DFT results

reaction Al(hfac)I* → Al(hfac)* + I* on Al/Cu-terminated θ-CuAl2(101), hfac: hexafluoroacetylacetonate; rev-vdW-DF2; transition-state Al–I bond length for the bond being broken 3.57 Å; TS imaginary mode frequency with a frozen slab (absolute value) 40 cm⁻¹; net atomic Bader charges summed over the adsorbate in the transition state -1.21 e; zero-point energy correction to the forward activation energy -0.02 eV